DFT results

formula & symmetry & method & interband part of Im ε(ω) at a photon energy of 3 eV & interband part of Im ε(ω) at a photon energy of 5 eV \\
\hline
Y4LaS6 & Cmcm & r2SCAN meta-GGA & 1.2 & 6.3 \\
SnYOSe2 & P4/nmm & r²SCAN+rVV10 & 7.1 & 8.6 \\